First-principles data

Crystal  Space group  System  measured  Functional  Remark  Result
Hf$_2$Mn  I4/mmm, no. 139  -  -  r2SCAN  -  bulk modulus B 132 GPa
CN$_2$Ti$_2$V  I4mm, no. 107  at 8 GPa  -  HSE06  -  DOS within ~0.4 eV of E$_F$ 0.333 states/eV per atom
WRuCu  I4mm  -  -  r2SCAN+rVV10  -  V/N 13.6 Å³/atom
Co$_5$Cu$_2$Ru  Immm, no. 71  -  -  r2SCAN  -  length of lattice vector a 5.047 Å; unit cell dimension b 5.110 Å; c-axis lattice parameter 7.211 Å; crystallographic density D$_x$ 9.336 g/cc; mean nearest-neighbor separation 2.524 Å; min. Ru–1NN distance 2.524 Å
AgSb2F12  P-1  -  -  GAM  doubtful: the average over energy may be far from the value at the Fermi level itself, and can even change the other way  DOS within ~0.4 eV of E$_F$ 0.256 states/eV per atom
α-trizinc diphosphide  -  -  band gap 1.5 eV (300 K, direct)  PBEsol  -  calculated minimum direct energy gap 0.242 eV
BGa$_2$InSb$_4$  R3m, no. 160  at 4 GPa  -  HISS  -  calculated E$_g$ 0.00 eV
Ca$_2$In$_4$O$_9$Sr  R32, no. 155  -  -  MACE-MPA-0+D3(BJ) (machine-learned potential)  -  formation energy from the elements -2.25 eV/atom
chalcopyrite copper thiogallate  I$\bar{4}$2d, no. 122  +0.75% uniaxial strain along [100]  unstrained CuGaS2 (I-42d): electron mass 0.13 m_e (phase-shift-difference)  HSE06  -  CBM effective mass 0.20 m₀
Mg$_2$O$_8$SrTa$_2$  R3m, no. 160  -  -  SevenNet-l3i5 (machine-learned potential)  -  lowest zone-center optical phonon frequency (negative if imaginary) -105.8 cm^-1
Hg$_3$SeTe$_2$  Cc, no. 9  -  -  PBEsol  -  calculated E$_g$ 0.00 eV
FeIr$_4$Ni$_2$Pd  Pm, no. 6  -  -  MGGAC  -  DOS within ~0.2 eV of E$_F$ 0.867 states/eV per atom; spin polarization ratio near the Fermi energy -20.02 %; largest single-site spin moment (m$_{max}$) 3.287 Bohr magnetons